| formula | symmetry | case | method | remark | result |
|---|---|---|---|---|---|
| CaAuCuGe2 | I-4m2 | (100) surface, 8.5 Å film | r²SCAN | - | work function φ 4.17 eV |
| monoclinic ZnCd$_4$SeTe$_4$ | Cm | neutral Cd vacancy (VCd) (site 3 of 4), 30 atoms/cell | GGA-PBEsol | doubtful | total magnetic moment per cell 0.437 μ_B; highest spin magnetic moment among all atomic sites 0.043 μ_B |
| hexagonal Hf$_2$Ge | P$\bar{6}$2m | neutral interstitial H ($\mathrm{H_{i}}$), germanium-rich, 27 atoms/cell | HSE06 | doubtful: it includes the strain energy of another functional's geometry | formation enthalpy -0.55 eV |
| rhombohedral Al$_4$CdAs$_4$S | R3m | Ge substituting for Al (GeAl) (site 3 of 4), sublattice concentration 1/16 | GGA-PBEsol | - | substitutional energy 1.54 eV |